Computed values

With DFT (LDA), we obtain for ZrPbN2 (R-3m) (remark: doubtful: the gap is so narrow that the bands may be inverted) an electron effective mass m* of 1.37 mₑ.
With hybrid DFT (HSE06), we obtain for K2MgSiSe4 (I-42m) an electron effective mass m* of 0.29 mₑ.
Calculations on R-13 (CClF3) (Cmc2_1) (under an applied pressure of 3 GPa) with HSE06+D3 (remark: doubtful) yield an electron effective mass m* of 1.97 mₑ.
With GLLB-SC, we obtain for gallium(III) chloride (GaCl3) (P2_1/c) (under an applied pressure of 8 GPa) an electron effective mass m* of 0.69 mₑ.
With WC, we obtain for delafossite silver aluminum oxide (R-3m) (ε = +1.5% along [11-20], all other strain components zero) an electron effective mass m* of 0.48 mₑ.
Calculations on ordered AlSe0.25S0.75 (P1) (at the lattice parameters of Ga4SeS3) with rev-vdW-DF2 (remark: doubtful) yield an electron effective mass m* of 0.44 mₑ.
Calculations on C3H3N7S3 (P-1) (under an applied pressure of 1.5 GPa) with r²SCAN+D3(BJ) (remark: doubtful: the cell isn't fully relaxed) yield an electron effective mass m* of 1.09 mₑ.
Calculations on ordered MnSe0.5Te0.5 (Cm) with DFT-PBEsol (remark: doubtful) yield an electron effective mass m* of 1.37 mₑ.